* LiNbIrIn (F-43m): HSE06 calculated E$_{g}$ 1.12 eV
* wurtzite zinc monosulfide (P6$_{3}$mc), under +4.5% shear between [1-100] and [0001]: PBEsol E$_{strained}$ − E$_{unstrained}$ 3.450 meV/atom, σ$_{shear}$ 1.279 GPa
* BaBi2Al2O7 (R32), -1.5% biaxial strain in the (0001) plane: HSE06 calculated min. direct gap 4.777 eV, E$_{strained}$ − E$_{unstrained}$ 3.629 meV/atom, mean in-plane normal stress in the tension-positive convention -2.201 GPa
* Mg-Sc-Cu compound MgSc$_{2}$Cu (P4/mmm): MACE-MPA-0 (machine-learned potential) modulus of rigidity (Hill average) 29.77 GPa, VRH Young's modulus 75.78 GPa, single-crystal elastic constant C11 95.61 GPa, single-crystal elastic constant C12 34.85 GPa, single-crystal elastic constant C13 46.12 GPa, single-crystal elastic constant C33 61.83 GPa